Task: estimate the vdW-DF-C09 result for SrSnTi2O6 (P4/mmm).
Answer: electron effective mass m* 0.59 mₑ

Q: What does RPBE give for ordered GeZr$_{0.5}$Ti$_{0.5}$O$_{3}$ (P4mm)?
A: The directionally averaged hole effective mass (harmonic mean) is 0.667 mₑ.

Task: estimate the PBE result for Ta5NbN3 (Cm).
Answer: enthalpy of formation -0.93 eV/atom

Task: estimate the PBE result for the Cr-Ga compound CrGa$_{4}$ (C2/m).
Answer: cell volume per atom 16.1 Å³ per atom

Q: What does LDA give for MoTaP2Cl2 (P-6m2) (at 4 GPa)?
A: The mean density of states in a window of roughly ±0.2 eV centred on E$_{F}$ is 0.619 states/eV per atom.

Task: estimate the PBE result for molybdenum iron cobalt boride (Mo$_{4}$FeCoB$_{4}$) (P4/m) (+2% biaxial strain in the (110) plane).
Answer: mean density of states in a window of roughly ±0.2 eV centred on E$_{F}$ 0.590 states/eV per atom, spin polarization near the Fermi level -15.98 %, maximum atom-resolved spin moment 1.869 Bohr magnetons, E$_{strain}$ 13.91 meV atom⁻¹ and mean in-plane normal stress in the tension-positive convention 10.63 GPa

Task: estimate the MACE-MPA-0 (machine-learned potential) result for Li3Cu4NbO8 (C2/m).
Answer: cell volume per atom 10.1 Å³ per atom

Task: estimate the PBEsol result for the Ir-Cu compound IrCu (P6$_{3}$/mmc).
Answer: lowest ω$_{opt}$(Γ) (< 0 if imaginary) 52.23 cm^-1

Task: estimate the WC result for the Ag-Au-In-Sn compound Ag$_{3}$Au$_{2}$InSn$_{2}$ (Pm) (-1.6% uniaxial strain along [001]).
Answer: mean density of states in a window of roughly ±0.2 eV centred on E$_{F}$ 0.310 states/eV per atom

Q: What does PET-OMat-S (machine-learned potential) give for the Mn-Cu-Au-In compound Mn$_{2}$CuAuIn$_{8}$ (P422) (-1% uniaxial strain along [110])?
A: The cell volume per atom is 20.7 Å³ per atom.

Task: estimate the PET-MAD-S 1.6 (machine-learned potential) result for a nanosheet of tungsten selenide (WSe$_{2}$) (remark: without LO-TO splitting).
Answer: highest Γ-point phonon frequency 305 cm^-1

Task: estimate the PBEsol result for Li$_{4}$SrSe$_{2}$I$_{2}$ (P4/mmm).
Answer: enthalpy of formation -1.38 eV/atom

Q: What does PBEsol give for the Ni-Pt-Cu-Al compound Ni$_{2}$PtCuAl$_{2}$ (P$\bar{4}$m2) (at 10 GPa)?
A: The a is 3.997 Å, the unit-cell parameter c is 5.283 Å, the crystallographic density D$_{x}$ is 8.462 g/cm³, the average nearest-neighbor distance is 2.357 Å, the distance from platinum to the closest atom in its first coordination shell is 2.430 Å and the maximum distance from Pt to its first-shell neighbors is 2.641 Å.

Q: What does GFN1-xTB (tight binding) give for ordered Sn$_{0.2}$Si$_{0.8}$C (Imm2) (+1% biaxial strain in the (001) plane, other dimensions held)?
A: The E$_{strain}$ is 3.228 meV atom⁻¹ and the mean in-plane normal stress in the tension-positive convention is 4.350 GPa.

Task: estimate the PBEsol result for zinc tin nitride (ZnSnN$_{2}$) (P3m1).
Answer: enthalpy of formation 0.04 eV/atom

Q: What does PBE+U give for barium lanthanum nickel oxide (Ba$_{2}$LaNi$_{3}$O$_{7}$) (Pmmm)?
A: The cell volume per atom is 14.2 Å³ per atom.